Task: estimate the DFT-PBEsol result for the neutral point defect Va_As (site 4 of 4) in Ga₂Al₃PAs₄ in R3m (70-atom supercell).
Answer: net spin magnetisation per cell 1 μB and max. atomic spin moment ms 0.163 μB

Task: estimate the DFT-HSE06 result for the point defect Si_As (site 3 of 3) in U₂Cu₂As₃O in P4/nmm (16.7% Si substitution).
Answer: net spin magnetisation per cell 8.368 μB and max. atomic spin moment ms 1.917 μB